{"compound": "Ta2GaGe", "space_group": "P63/mmc", "method": "PET-OMat-S (machine-learned potential)", "polycrystalline shear modulus in the Voigt-Reuss-Hill approximation [GPa]": 78.88, "polycrystalline Young's modulus (Hill) [GPa]": 199.4, "elastic stiffness constant C11 [GPa]": 208.3, "elastic stiffness constant C12 [GPa]": 69.87, "elastic stiffness constant C13 [GPa]": 129.3, "elastic stiffness constant C33 [GPa]": 218.1}
{"compound": "Ta2AlWN2", "space_group": "P2_1/m", "method": "SevenNet-0 (machine-learned potential)", "polycrystalline shear modulus in the Voigt-Reuss-Hill approximation [GPa]": 78.68, "polycrystalline Young's modulus (Hill) [GPa]": 211.4, "ν_VRH": 0.344, "speed of sound (longitudinal, polycrystalline) [km s⁻¹]": 4.941, "vt (polycrystal) [km s⁻¹]": 2.412, "Debye temperature ΘD from the average sound velocity [K]": 349.5}
{"compound": "C10H10AuN2Te8", "space_group": "P-1", "method": "rVV10", "polycrystalline shear modulus in the Voigt-Reuss-Hill approximation [GPa]": 5.48, "polycrystalline Young's modulus (Hill) [GPa]": 14.43, "ν_VRH": 0.317}
{"compound": "Sr2NaAuO4", "space_group": "P4/mmm", "method": "SevenNet-l3i5 (machine-learned potential)", "polycrystalline shear modulus in the Voigt-Reuss-Hill approximation [GPa]": 39.39, "polycrystalline Young's modulus (Hill) [GPa]": 99.99, "ν_VRH": 0.269, "speed of sound (longitudinal, polycrystalline) [km s⁻¹]": 4.500, "vt (polycrystal) [km s⁻¹]": 2.529, "Debye temperature ΘD from the average sound velocity [K]": 336.2}
{"compound": "4H-Ge", "space_group": "P63/mmc", "method": "optB88-vdW", "polycrystalline shear modulus in the Voigt-Reuss-Hill approximation [GPa]": 40.83, "polycrystalline Young's modulus (Hill) [GPa]": 98.22, "elastic stiffness constant C11 [GPa]": 112.5, "elastic stiffness constant C12 [GPa]": 28.12, "elastic stiffness constant C13 [GPa]": 21.98, "elastic stiffness constant C33 [GPa]": 126.7, "experimental value": "Ge (Fd-3m): shear modulus = 52 GPa (300 K), Young's modulus = 128 GPa"}
{"compound": "V4AuAlGe2", "space_group": "P-6m2", "method": "MACE-MPA-0 (machine-learned potential)", "polycrystalline shear modulus in the Voigt-Reuss-Hill approximation [GPa]": 31.69, "polycrystalline Young's modulus (Hill) [GPa]": 88.73, "elastic stiffness constant C11 [GPa]": 183.8, "elastic stiffness constant C12 [GPa]": 154.7, "elastic stiffness constant C13 [GPa]": 94.86, "elastic stiffness constant C33 [GPa]": 275.9}
{"compound": "NbAg7", "space_group": "Fm-3m", "method": "DFT-r2SCAN", "remark": "doubtful: the cells may be in different spin or electronic states, so their differences needn't come from the stated change", "polycrystalline shear modulus in the Voigt-Reuss-Hill approximation [GPa]": 31.11, "polycrystalline Young's modulus (Hill) [GPa]": 85.37, "elastic stiffness constant C11 [GPa]": 137.9, "elastic stiffness constant C12 [GPa]": 97.92, "elastic stiffness constant C44 [GPa]": 41.87}
{"compound": "Na2LiMnH6", "space_group": "P-3m1", "method": "DFT (LDA)", "polycrystalline shear modulus in the Voigt-Reuss-Hill approximation [GPa]": 13.37, "polycrystalline Young's modulus (Hill) [GPa]": 33.01, "elastic stiffness constant C11 [GPa]": 51.72, "elastic stiffness constant C12 [GPa]": 12.69, "elastic stiffness constant C13 [GPa]": -2.84, "elastic stiffness constant C33 [GPa]": 68.86}
{"compound": "NiGaSe2", "space_group": "Amm2", "method": "MACE-MPA-0 (machine-learned potential)", "polycrystalline shear modulus in the Voigt-Reuss-Hill approximation [GPa]": 16.04, "polycrystalline Young's modulus (Hill) [GPa]": 44.35, "max. Γ phonon freq. (computed cell) [1/cm]": 264.5, "E − E(I-42d ordering) [meV atom⁻¹]": 38.00, "ν_VRH": 0.382, "speed of sound (longitudinal, polycrystalline) [km s⁻¹]": 3.883}
{"compound": "MnCoP", "space_group": "P-62m", "method": "SevenNet-l3i5 (machine-learned potential)", "polycrystalline shear modulus in the Voigt-Reuss-Hill approximation [GPa]": 68.68, "polycrystalline Young's modulus (Hill) [GPa]": 174.9, "elastic stiffness constant C11 [GPa]": 241.6, "elastic stiffness constant C12 [GPa]": 121.3, "elastic stiffness constant C13 [GPa]": 90.65, "elastic stiffness constant C33 [GPa]": 135.9}
{"compound": "IrPb2", "space_group": "C2/m", "method": "MACE-MPA-0 (machine-learned potential)", "polycrystalline shear modulus in the Voigt-Reuss-Hill approximation [GPa]": 21.51, "polycrystalline Young's modulus (Hill) [GPa]": 58.85, "ν_VRH": 0.368, "speed of sound (longitudinal, polycrystalline) [km s⁻¹]": 2.702, "vt (polycrystal) [km s⁻¹]": 1.234, "Debye temperature ΘD from the average sound velocity [K]": 144.0}
{"compound": "Ti2ZrC", "space_group": "P6_3/mmc", "system": "fixed Ti2AlC cell", "method": "PET-OMat-S (machine-learned potential)", "polycrystalline shear modulus in the Voigt-Reuss-Hill approximation [GPa]": 54.57, "polycrystalline Young's modulus (Hill) [GPa]": 148.6, "elastic stiffness constant C11 [GPa]": 250.1, "elastic stiffness constant C12 [GPa]": 147.7, "elastic stiffness constant C13 [GPa]": 130.5, "elastic stiffness constant C33 [GPa]": 296.6}